At the r2SCAN+rVV10 level, EtSH adsorbed on GaN(0001), with OH on three in four of the top Ga atoms and H2O on the rest (molecular adsorbate, areal density 0.95 nm⁻²) (remark: the slab has an unscreened polarization field; the surface is metastable, as it has a lower form) shows an adsorption-induced deformation energy of the surface of 0.11 eV, an E_def(adsorbate) of 0.00 eV, a ΔE_int of the deformed adsorbate and slab of -0.64 eV and a nonlocal dispersion contribution to the adsorption energy of -0.24 eV.

At the ωB97M-V/SMD//B3LYP-D4 level, hydrolytic cleavage of the gallium–oxygen bond of the Ga2O3 model compound Ga(OH)2(H2O)-OGa(OH)2(H2O) by H3O⁺ in aqueous acid (1 M etchant, +3 explicit H2O, hydrolytic cleavage) (remark: this method missed its lab check; includes the metal's uptake of water; the metal may hold too few waters; forms with a further bridge, which can be much lower, were left out) shows a ΔGRC relative to isolated reactants (T = 25 °C) of -16.0 kJ mol⁻¹, a Gibbs energy of the activated complex for gallium–oxygen bond rupture minus that of the isolated reactants at 25 °C of 20.7 kJ mol⁻¹ and a ΔG of the product complex vs. separated reactants (25 °C) of 0.0 kJ mol⁻¹.

At the r2SCAN with semicore states level, an O atom (bonded to 3 In and 1 Ga at 1.86 to 2.29 Å) in amorphous InGaZnO4 of low density (5.53 g/cm³) (defect-free, quenched sample 1) (remark: such values missed their lab check; a learned potential made the glass) shows a ¹⁷O C_Q of -2.59 MHz.

According to LC-ωPBE-D3(BJ)/SMD//B3LYP-D4, the OH⁻-induced splitting of the Si–N bond of the water-solvated silicon nitride cluster Si(NHSiH3)F2-NHSiH3 (extra explicit waters: 3, etchant: 1 M, mechanism: associative) (remark: this method missed its lab check) has a ΔGRC relative to isolated reactants (T = 25 °C) of 37.3 kJ mol⁻¹, a G(TS1) − G(separated reactants) for Si–O bond formation with H transfer at 25 °C of 52.1 kJ mol⁻¹, a free energy of intermediate 1 (adduct) at 25 °C with respect to the separated reactants of -42.4 kJ mol⁻¹, a ΔG‡(TS2, H transfer) measured from the separated reactants at 25 °C of 7.0 kJ mol⁻¹, a relative free energy at 25 °C of the adduct formed as the second intermediate, with the sum of the isolated reactants set to zero of 5.2 kJ mol⁻¹ and a ΔG of the product complex vs. separated reactants (25 °C) of -63.9 kJ mol⁻¹.